NbBe12 (I4/mmm), r2SCAN structure; GGA-PBEsol; product ρλ of resistivity and mean free path (constant mean free path, along a) 20.0 ×10⁻¹⁶ Ω m²; product ρλ of resistivity and mean free path (constant mean free path, along c) 11.2 ×10⁻¹⁶ Ω m²; product ρλ of resistivity and mean free path (constant mean free path, from the conductivity's mean over directions) 15.9 ×10⁻¹⁶ Ω m²
O at the asymmetric 70° grain boundary (10 -6 -4 1)/(8 -6 -2 -9) in hcp Ru, lowest arrangement found, 3.97 solute atoms per nm²; LAK + Landauer transport (remark: the same calculation in r2SCAN missed its lab check on pure metals' clean boundaries; the solute changed the boundary's structure; a lower structure may exist); specific resistance added to the clean boundary's 0.132 fΩ m²; specific resistance 0.897 fΩ m²; mean electron reflection probability (incident from the (10 -6 -4 1) grain) 56.0 %; mean electron reflection probability (incident from the (8 -6 -2 -9) grain) 61.3 %; Landauer conductance per area 0.6537 ×10¹⁵ S/m²
gas-phase formation of MoH(O)F3 and Al(CH3)2F from MoOF4 and AlH(CH3)2 via ligand exchange; ωB97X-D3(BJ); reaction entropy at 298 K and 1 bar 18.5 J/(mol K); zero-point contribution to the reaction enthalpy 4.1 kJ/mol
SiO2 glass, reaction Si-O + NH3 → Si-NH2 + H-O of one molecule with one Si-O bond, one representative site, d(Si–O) = 1.63 Å, ∠Si–O–Si = 125°, attacked Si bound to 4 O, leaving O to 2 Si; rev-vdW-DF2 on r²SCAN+rVV10 geometries (remark: not checked against measurements; a learned potential made the glass); energy of the molecule beside the bond before it reacts (relative to the free gas and the empty glass) -0.20 eV
the reaction HF* → F* + H* on Si-terminated tetragonal MoSi2(112) precovered with 14.5 F per nm², 1.24 nm² cell; r²SCAN+rVV10//rev-vdW-DF2 (remark: the same calculation in rev-vdW-DF2 missed its lab check on clean surfaces' barriers; the surface itself rearranges; the layer has a lower arrangement that the search missed; the layer rearranges into a higher form than its reference, and a lower one may exist; may include a further rebuilding of the surface); reverse activation barrier from the separately adsorbed products 2.27 eV
reaction Al(CH3)3* → Al(CH3)2* + CH3* on Al/Ni-terminated NiAl(110) precovered with 8.5 CO per nm², surface cell area 0.94 nm²; harmonic transition-state theory on r²SCAN+rVV10//rev-vdW-DF2 (remark: the same calculation in rev-vdW-DF2 missed its lab check on clean surfaces' barriers; the barrier may be far too high, as the top wasn't joined to the reactant; no saddle, as the path falls straight to the products); log10 of the backward rate constant in s⁻¹ (300 °C, per site at unit coverages) 8.7
wurtzite-phase ZnO(0001) ALD starting surface with 5.6 bridging hydroxyls (OH) per nm², reaction OH* + MeSO3H → O3SMe* + H2O (surface group's replacement), 1.08 nm² surface cell; r²SCAN+rVV10 (remark: the polar slab has an unscreened field; the product isn't quite the equation's); length of the new Zn-O bond in the product 2.16 Å
gaseous WCl5(OH2), name: aquapentachlorotungsten; binary-encounter-Bethe (BEB) theory on Hartree-Fock orbitals with an ωB97M-V threshold (remark: not checked against measurements; its ionization threshold is unsure; Hartree-Fock's electronic state may differ from DFT's); electron-impact ionization rate coefficient (Maxwellian electrons, kT = 2 eV) 3.5e-16 m³/s; electron-impact ionization rate coefficient (Maxwellian electrons, kT = 3 eV) 3.3e-15 m³/s; electron-impact ionization rate coefficient (Maxwellian electrons, kT = 5 eV) 2.5e-14 m³/s; electron-impact ionization rate coefficient (Maxwellian electrons, kT = 10 eV) 1.4e-13 m³/s